{"formula": "Mg₄Ni₆SiP", "sg": "R-3m", "xc": "PBEsol", "E_f [eV/atom]": -0.51}
{"formula": "La2PtAu", "sg": "Amm2", "xc": "r2SCAN", "E_f [eV/atom]": -1.08}
{"formula": "tetragonal gadolinium niobate", "xc": "r2SCAN+rVV10", "E_f [eV/atom]": -3.46}
{"formula": "Pd(BF₄)F₃", "sg": "P3m1", "xc": "r2SCAN", "E_f [eV/atom]": -2.02}
{"formula": "LaNiPt₄", "sg": "P-6m2", "xc": "PBE", "E_f [eV/atom]": -0.70}
{"formula": "Sr₂Fe(CN)₂", "sg": "I4/mmm", "xc": "r2SCAN", "E_f [eV/atom]": -0.50}
{"formula": "Ce₄BiN₂Te", "sg": "P4mm", "xc": "PBE", "E_f [eV/atom]": -1.25}
{"formula": "terbium scandate", "sg": "R-3", "xc": "r2SCAN", "E_f [eV/atom]": -3.82}
{"formula": "NaCuSe", "sg": "P6₃/mmc", "xc": "HSE06+D3", "E_f [eV/atom]": -0.78}
{"formula": "CaSnO3", "sg": "R-3", "xc": "PBE", "E_f [eV/atom]": -2.24}
{"formula": "MnVO₃", "sg": "P-1", "xc": "r2SCAN+U", "E_f [eV/atom]": -2.33}
{"formula": "La₂SnS₅", "sg": "Pbam", "xc": "PBE", "E_f [eV/atom]": -1.54}
{"formula": "LaPd₃Be", "sg": "Pm-3m", "xc": "PBE", "E_f [eV/atom]": -0.65}
{"formula": "germylsodium", "sg": "R3m", "xc": "r2SCAN", "E_f [eV/atom]": -0.05}
{"formula": "MnSbF₈", "sg": "C2/m", "xc": "r2SCAN+U+rVV10", "E_f [eV/atom]": -2.47}
{"formula": "Fe₇As", "sg": "C2/m", "xc": "r2SCAN", "E_f [eV/atom]": -0.04}
{"formula": "InTe₂O₅F", "sg": "C222₁", "xc": "r2SCAN", "E_f [eV/atom]": -1.50}
{"formula": "ZrFeSiH", "sg": "P4/mmm", "xc": "r2SCAN", "E_f [eV/atom]": -0.58}
{"formula": "MnNbF₆", "sg": "P-1", "xc": "r2SCAN+U", "E_f [eV/atom]": -3.16}
{"formula": "Rb2CoCl2F4", "sg": "I4/mmm", "xc": "r2SCAN+U", "E_f [eV/atom]": -2.10}
{"formula": "ZrFe4Ga4Al4", "sg": "I4/mmm", "xc": "r2SCAN", "E_f [eV/atom]": -0.31}
{"formula": "antimony", "sg": "P-3m1", "xc": "r2SCAN+rVV10", "E_f [eV/atom]": 0.06, "expt.": "Sb (amorphous, IV, explosive): formation enthalpy = 0.11 eV/atom (298 K, relative to crystalline Sb III)"}
{"formula": "KInBi2", "sg": "I4/mmm", "xc": "LDA", "E_f [eV/atom]": -0.19}
{"formula": "Ba₂FeTcO₆", "sg": "P6₃mc", "xc": "r2SCAN", "E_f [eV/atom]": -2.35}
{"formula": "chromium antimonate", "sg": "I4₁md", "xc": "r2SCAN", "E_f [eV/atom]": -1.96}
{"formula": "TlPoF₅", "sg": "P1", "xc": "r2SCAN", "E_f [eV/atom]": -2.23}
{"formula": "Tl₄HfS₄", "sg": "Cc", "xc": "PBE", "E_f [eV/atom]": -0.77}
{"formula": "rubidium tetrafluoroborate", "sg": "I-42m", "xc": "r2SCAN", "E_f [eV/atom]": -3.23, "expt.": "RbBF4 (Pnma): formation enthalpy = -1880 kJ/mol, or -3.247 eV/atom"}
{"formula": "BaPtSe₃", "sg": "P6₃/mmc", "xc": "r2SCAN", "E_f [eV/atom]": -1.10}
{"formula": "Pt₂HgZn", "sg": "P4/mmm", "xc": "r2SCAN", "E_f [eV/atom]": -0.33}
{"formula": "LiBaInP₂", "sg": "C2/c", "xc": "PBE", "E_f [eV/atom]": -0.78}
{"formula": "NbBr₂Cl₂", "sg": "P-1", "xc": "r2SCAN+D4", "E_f [eV/atom]": -1.29}